Simulation summary

According to PBEsol, Ni$_7$Co$_2$Mn$_3$ (Pmmm) (at 4 GPa) has a volume of 10.4 Å³ per atom.
At the HSE06 level, Fe$_2$P$_2$O$_7$ (C2/m) (+1% uniaxial strain along [010], other dimensions held) shows a nearest-neighbor distance averaged over all atoms of 1.615 Å, a distance from oxygen to the closest atom in its first coordination shell of 1.517 Å and a longest O bond length in the first coordination shell of 1.558 Å.
According to r2SCAN+D3(BJ), SnZrS$_2$Se$_2$ (P3m1) (+2.4% biaxial strain in the (0001) plane) has a lattice strain Δd/d$_0$ of the (0001) planes of -1.496 %.
According to r2SCAN, InTl$_5$Au$_6$Ba$_2$ (Pm) has a length of lattice vector a of 8.184 Å, a lattice parameter b of 4.730 Å, a unit-cell parameter c of 9.438 Å, a density ρ of 11.79 g/cm^3, a nearest-neighbor distance averaged over all atoms of 2.942 Å and a conventional unit cell angle β of 90.53 deg.
According to r2SCAN, Cr$_2$Na$_4$O$_5$ (Fddd) has a maximum local spin moment of 2.790 Bohr magnetons.
At the r2SCAN level, UIrSi2 (Immm) (remark: doubtful) shows a lowest optical phonon frequency at Γ (imaginary shown as negative) of 68.29 cm-1.
At the r2SCAN level, MoZr$_7$ (I4/mmm) shows a density of states within about 0.2 eV of the Fermi energy of 1.480 states/eV per atom.
At the PET-OMat-S (machine-learned potential) level, ordered PbZnSe$_{1.75}$Te$_{0.25}$ (P3m1) shows a volume of 31.4 Å³ per atom.